Calculated properties

Compound, Space group, Method, Total magnetic moment per atom [Bohr magnetons per atom]
Cu2Ir3La, P6/mmm, DFT (r2SCAN), 0.00
Co6MoTa, P-6m2, DFT (r2SCAN), 0.00
AgMoPt6, P4/mmm, DFT (r2SCAN), 0.00
Cu2La5Sb, I4/mcm, DFT (r2SCAN), 0.05